Simulation summary

## NiSi in Pnma, cleavage on the (001) plane, MnP-type structure, axes b < a < c, cut between atomic planes 0.93 Å apart, with Si outermost on both sides
RPBE on rescaled r²SCAN geometries results
remark: not checked against measurements
ideal work of separation to form two surfaces relaxed with (1×1) periodicity: 3.41 J m-2
unrelaxed work of separation (both surfaces combined): 3.59 J m-2
maximum traction under rigid separation (estimated at the r2SCAN peak-traction opening): 26.4 GPa

## cubic barium fluoride in Fm3̄m, cleavage along the (110) plane, C1 (fluorite) structure, split between adjacent atomic planes spaced 2.19 Å, Ba and F in the top layer of each half
HSE06 on r²SCAN geometries results
remark: not checked against measurements
ideal work of separation to form two surfaces relaxed with (1×1) periodicity: 0.882 J m-2

## cubic aluminum in Fm3̄m, (111) cleavage through a layer of substitutional Mn on Al sites, 1 Mn per 4 primitive in-plane unit cells (planar density 3.63 × 10¹⁴ cm⁻²), electrically neutral cell, fracture plane between layers initially 2.30 Å apart
r²SCAN+rVV10 on r²SCAN geometries results
remark: not checked against measurements
relaxed cleavage energy (sum over both faces): 2.30 J m-2

## Cu in Fm-3m, cleavage through a sheet of Zr on Cu sites in the (111) plane, 4.52 Zr per nm² or 1 per 4 primitive cells of the plane, neutral cell, cut between atomic planes 2.06 Å apart
PBEsol on rescaled r²SCAN geometries results
remark: not checked against measurements
relaxed cleavage energy (sum over both faces): 2.72 J m-2